Calculated properties

Compound	Symmetry	System	Theory	Remark	Carbon-13 contact hyperfine coupling [MHz]	¹³C anisotropic hyperfine parameter b (A∥ = a + 2b) [MHz]
4H-SiC	#186	Mn dopant on a Si site, 4H polytype, charge +1, spin 1, on the hexagonal site of Si, about C3v symmetry, nucleus: C with 4 Si at 1.88 to 1.89 Å, 4.74 Å from the atom with the most spin, mean of 6 alike	r2SCAN on HSE06 geometries	may be spin-contaminated; in a test radical the isotropic part was over 25% off the all-electron value	-0.38	-0.37